Simulation summary

* WPtAg (R-3m, #166): r2SCAN meta-GGA formation energy 0.01 eV/atom
* Ti3WGe4Sb4 (P4mm, #99): r2SCAN meta-GGA formation energy -0.30 eV/atom